Calculated properties

Task: estimate the PET-OMat-S (machine-learned potential) result for AlP (P-6m2).
Answer: energy relative to zinc blende 499.8 meV atom⁻¹

Q: What does GGA-PBEsol give for Pd4SiGe3 (Pm) (at 10 GPa)?
A: The average volume per atom is 14.7 Å³ per atom.

Q: What does GGA-PBE give for Hf2CS MAX phase (P63/mmc)?
A: The electronic density of states near the Fermi level (within about 0.2 eV) is 0.171 states/eV per atom.

Task: estimate the r2SCAN+rVV10 result for Ga4 Se3 Te1 (P3m1) (+1% biaxial strain in the (0001) plane, other dimensions held).
Answer: hole effective mass mh* harmonically averaged over directions 0.189 mₑ

Q: What does LDA give for O1 Se2 Y2 (Pnma)?
A: The hole effective mass mh* harmonically averaged over directions is 0.638 mₑ.

Task: estimate the MACE-MPA-0 (machine-learned potential) result for Fe2Co3Pt3 (P-4m2) (-1.2% uniaxial strain along [001]).
Answer: average volume per atom 13.2 Å³ per atom

Q: What does PBE+SOC give for Ge1 Ta1 (I4̄m2)?
A: The electronic density of states near the Fermi level (within about 0.2 eV) is 0.611 states/eV per atom.

Q: What does MACE-MPA-0 (machine-learned potential) give for Cu1 N2 Rb1 Sc1 (P4̄m2) (+3.6% shear strain between [100] and [001])?
A: The energy difference ΔE with respect to the unstrained lattice is 0.459 meV atom⁻¹ and the shear component of the stress tensor is 0.201 GPa.

Task: estimate the WC result for NaAuCl2 (P4/mmm).
Answer: average volume per atom 20.8 Å³ per atom

Task: estimate the r²SCAN result for Hf1 S4 Sn1 (Cmmm) (-2.4% biaxial strain in the (001) plane, other dimensions held).
Answer: calculated band gap 0.00 eV

Task: estimate the WC result for LiBaTiH6 (F-43m) (remark: doubtful: it includes the strain energy of another functional's geometry).
Answer: formation energy -0.22 eV atom⁻¹

Task: estimate the GGA-PBE result for Si1 Sn1 (Pm3̄m).
Answer: electronic density of states near the Fermi level (within about 0.2 eV) 0.558 states/eV per atom, mean Fermi velocity ⟨vF⟩ 13.55 10⁵ m/s and energy difference ΔE with respect to the P2/c phase 184.2 meV atom⁻¹

Q: What does PET-OMat-S (machine-learned potential) give for Al2 Ga3 In1 P6 (P4̄m2) (-1% biaxial strain in the (110) plane)?
A: The average volume per atom is 21.5 Å³ per atom.

Task: estimate the GGA-PBEsol result for Al2 Ga1 In1 O6 (R3).
Answer: average volume per atom 9.8 Å³ per atom

Q: What does GGA-PBE give for Hf1 Se8 Zr3 (P4̄2m)?
A: The calculated band gap is 0.49 eV.

Q: What does GGA-PBE give for Hf2 O8 Si1 Sn1 (I4̄m2)?
A: The calculated band gap is 3.63 eV.